{"compound": "Sn3Pb", "space_group": "I-42d, No. 122", "method": "HSE", "energy of formation [eV per atom]": 0.12}
{"compound": "TaNi2Al5", "space_group": "I4/mmm, No. 139", "method": "MACE-MPA-0 (machine-learned potential)", "energy of formation [eV per atom]": -0.46}
{"compound": "CuZrP2", "space_group": "P4/nmm, No. 129", "method": "LDA", "energy of formation [eV per atom]": -0.89}
{"compound": "HfPtS3Te", "space_group": "P3m1, No. 156", "method": "HSE", "remark": "doubtful: it includes the strain energy of another functional's geometry", "energy of formation [eV per atom]": -1.05}
{"compound": "Mg2TeSO8", "space_group": "P-4m2", "method": "r²SCAN", "energy of formation [eV per atom]": -1.82}
{"compound": "In2AgSb", "space_group": "P4/mmm, No. 123", "method": "PET-OMat-S (machine-learned potential)", "remark": "doubtful: it relaxed to a cell whose proportions differ from the given one's by over 8%", "energy of formation [eV per atom]": 0.06}
{"compound": "TaC2", "space_group": "P6/mmm, No. 191", "method": "GGA-PBEsol", "energy of formation [eV per atom]": 1.28}
{"compound": "MgZn5S4Te2", "space_group": "R3, No. 146", "method": "LDA", "energy of formation [eV per atom]": -0.81}
{"compound": "Pd5Ga", "space_group": "Pmmn, No. 59", "method": "revTPSS", "remark": "doubtful: it includes the strain energy of another functional's geometry", "energy of formation [eV per atom]": -0.35}
{"compound": "Ba3Mg3CdAu4", "space_group": "Cm", "method": "LDA", "energy of formation [eV per atom]": -0.58}
{"compound": "BaAuPdGe2", "space_group": "I-4m2, No. 119", "method": "GGA-PBEsol", "energy of formation [eV per atom]": -0.59}
{"compound": "Ba2HgP2", "space_group": "Cmc21, No. 36", "method": "MS-B86bl", "remark": "doubtful: it includes the strain energy of another functional's geometry", "energy of formation [eV per atom]": -0.90}
{"compound": "In3GaP2Sb2", "space_group": "Pm, No. 6", "method": "MACE-MPA-0 (machine-learned potential)", "energy of formation [eV per atom]": -0.11}
{"compound": "Ag5Ga4", "space_group": "I4/mmm, No. 139", "method": "r²SCAN", "remark": "doubtful: it includes the strain energy of another functional's geometry", "energy of formation [eV per atom]": 0.06}
{"compound": "AuAgCo2In2", "space_group": "P3m1, No. 156", "method": "PET-OMat-S (machine-learned potential)", "energy of formation [eV per atom]": 0.16}
{"compound": "NiAg2Cu4", "space_group": "R3m, No. 160", "method": "optPBE-vdW", "remark": "doubtful: it includes the strain energy of another functional's geometry", "energy of formation [eV per atom]": 0.14}